Computed values

With hybrid DFT (HSE06), we obtain for BaSr2In3Sn3H3 [R3] an energy relative to the composition-weighted average of BaInSnH and SrInSnH in their P3m1 forms of 0.176 meV atom⁻¹.